Simulation summary

the reaction Rh(cod)(Cp)* + O* → Rh(cyclo[CCH2CH2CHCHCH2CH2CH])(Cp)* + OH* on Rh(211) precovered with 7.9 O per nm², 1.78 nm² cell, cod: 1,5-cyclooctadiene
functional: harmonic transition-state theory on r2SCAN+rVV10//rev-vdW-DF2
remark: the same calculation in rev-vdW-DF2 missed its lab check on clean surfaces' barriers; the surface itself rearranges; the layer rearranges into a higher form than its reference, and a lower one may exist; an adsorbate's ring lies on the surface, and has nearly left its metal; the barrier may be too high, as the path starts above the reactants' lowest state; the slab's lower magnetic state isn't used; may be too fast, as any rise to the separated fragments isn't counted
log10 of the site-normalized forward rate constant in s⁻¹ at unit coverages, 200 °C: -2.9
log10 of the site-normalized forward rate constant in s⁻¹ at unit coverages, 300 °C: 0.0
log10 of the site-normalized forward rate constant in s⁻¹ at unit coverages, 400 °C: 2.1

CH$_3$CH$_2$I* → CH$_2$CH$_2$I* + H* on Ru(0001) precovered with 1.3 cod nm⁻², 1.59 nm² cell, cod: 1,5-cyclooctadiene
functional: harmonic transition-state theory on optB88-vdW//rev-vdW-DF2
remark: the same calculation in rev-vdW-DF2 missed its lab check on clean surfaces' barriers; the saddle is mainly another motion than the bond's breaking; may be too fast, as any rise to the separated fragments isn't counted; a reactant or product has no intact minimum; further bonds break past the saddle
lg(k$_{fwd}$/s⁻¹) at 200 °C: 12.5
lg(k$_{fwd}$/s⁻¹) at 300 °C: 12.6
lg(k$_{fwd}$/s⁻¹) at 400 °C: 12.7

the reaction NH* + O* → OH* + N* on Co/Si-terminated CoSi2(110)
functional: harmonic transition-state theory on r2SCAN+rVV10//rev-vdW-DF2
remark: the same calculation in rev-vdW-DF2 missed its lab check on barriers
log10 of the site-normalized forward rate constant in s⁻¹ at unit coverages, 200 °C: -2.3
log10 of the site-normalized forward rate constant in s⁻¹ at unit coverages, 300 °C: 0.3
log10 of the site-normalized forward rate constant in s⁻¹ at unit coverages, 400 °C: 2.1
log10(k$_{rev}$/s⁻¹) at 300 °C, per site at unit coverages: 12.5

AlI$_3$* → AlI$_2$* + I* on Al/Ni-terminated NiAl(110) with 8.5 preadsorbed CO per nm², periodic surface cell of 0.94 square nanometres
functional: harmonic transition-state theory on r2SCAN+rVV10//rev-vdW-DF2
remark: the same calculation in rev-vdW-DF2 missed its lab check on clean surfaces' barriers; may be too fast, as any rise to the separated fragments isn't counted
lg(k$_{fwd}$/s⁻¹) at 200 °C: 4.0
lg(k$_{fwd}$/s⁻¹) at 300 °C: 5.3
lg(k$_{fwd}$/s⁻¹) at 400 °C: 6.3

the reaction WF6* + Zn* → WF5* + ZnF* on W(110)
functional: harmonic transition-state theory on optB88-vdW//rev-vdW-DF2
remark: the same calculation in rev-vdW-DF2 missed its lab check on barriers; an adsorbed state has a lower form, perhaps behind a barrier; only an estimate, as no saddle converged; further bonds break past the saddle
log10 of the site-normalized forward rate constant in s⁻¹ at unit coverages, 200 °C: 10.1
log10 of the site-normalized forward rate constant in s⁻¹ at unit coverages, 300 °C: 10.4
log10 of the site-normalized forward rate constant in s⁻¹ at unit coverages, 400 °C: 10.5

H loss from adsorbed NH$_3$ to give NH$_2$* and H* on Mo(321) after preadsorption of 2.4 C5H5 per nm², periodic surface cell of 1.67 square nanometres
functional: harmonic transition-state theory on RPBE//rev-vdW-DF2
remark: the layer has a lower arrangement that the search missed
lg(k$_{fwd}$/s⁻¹) at 200 °C: 6.3
lg(k$_{fwd}$/s⁻¹) at 300 °C: 7.4
lg(k$_{fwd}$/s⁻¹) at 400 °C: 8.2

reaction AlH2(N(CH3)2)* → AlH2* + N(CH3)2* on Al-terminated D023-ZrAl3(110)
functional: harmonic transition-state theory on r2SCAN+rVV10//rev-vdW-DF2
remark: the same calculation in rev-vdW-DF2 missed its lab check on barriers
lg(k$_{fwd}$/s⁻¹) at 200 °C: 4.5
lg(k$_{fwd}$/s⁻¹) at 300 °C: 6.1
lg(k$_{fwd}$/s⁻¹) at 400 °C: 7.2
log10(k$_{rev}$/s⁻¹) at 300 °C, per site at unit coverages: 6.1
log10 of the reaction probability per gas-surface collision at 300 °C: 0.0

the reaction MoO2Br* → MoO2* + Br* on Mo/Si-terminated tetragonal MoSi2(110)
functional: harmonic transition-state theory on r2SCAN+rVV10//rev-vdW-DF2
remark: the same calculation in rev-vdW-DF2 missed its lab check on barriers; no saddle, and the path may rise further
lg(k$_{fwd}$/s⁻¹) at 200 °C: 10.3
lg(k$_{fwd}$/s⁻¹) at 300 °C: 10.6
lg(k$_{fwd}$/s⁻¹) at 400 °C: 10.8
log10(k$_{rev}$/s⁻¹) at 300 °C, per site at unit coverages: 10.9

the reaction CF* → C* + F* on Ir(100)
functional: harmonic transition-state theory on optB88-vdW//rev-vdW-DF2
remark: the same calculation in rev-vdW-DF2 missed its lab check on barriers
lg(k$_{fwd}$/s⁻¹) at 200 °C: -0.3
lg(k$_{fwd}$/s⁻¹) at 300 °C: 2.1
lg(k$_{fwd}$/s⁻¹) at 400 °C: 3.7
log10(k$_{rev}$/s⁻¹) at 300 °C, per site at unit coverages: 1.5

the reaction CH3C(CH2)CH2* → CH3C(CH)CH2* + H* on Al/Cu-terminated η2-CuAl(001) (axes b < c < a)
functional: harmonic transition-state theory on r2SCAN+rVV10//rev-vdW-DF2
remark: the same calculation in rev-vdW-DF2 missed its lab check on barriers
lg(k$_{fwd}$/s⁻¹) at 200 °C: -1.4
lg(k$_{fwd}$/s⁻¹) at 300 °C: 1.1
lg(k$_{fwd}$/s⁻¹) at 400 °C: 2.9
log10(k$_{rev}$/s⁻¹) at 300 °C, per site at unit coverages: 5.4

reaction Ti(C6H6)2* → Ti(cyclo[CCHCHCHCHCH])(C6H6)* + H* on Si-terminated C54-TiSi2(111) precovered with 8.8 Si per nm², periodic surface cell of 1.82 square nanometres
functional: harmonic transition-state theory on RPBE//rev-vdW-DF2
remark: the search may have missed a lower arrangement of the layer; may be too fast, as any rise to the separated fragments isn't counted
lg(k$_{fwd}$/s⁻¹) at 200 °C: 0.8
lg(k$_{fwd}$/s⁻¹) at 300 °C: 2.9
lg(k$_{fwd}$/s⁻¹) at 400 °C: 4.4
log10 of the reaction probability per gas-surface collision at 300 °C: -11.8

the reaction Al(N(CH3)2)3Cl* → Al(N(CH3)2)3* + Cl* on Al-terminated Ni2Al3(10-11)
functional: harmonic transition-state theory on rev-vdW-DF2
remark: this method missed its lab check on barriers
lg(k$_{fwd}$/s⁻¹) at 200 °C: 5.4
lg(k$_{fwd}$/s⁻¹) at 300 °C: 6.9
lg(k$_{fwd}$/s⁻¹) at 400 °C: 8.0
log10(k$_{rev}$/s⁻¹) at 300 °C, per site at unit coverages: 0.9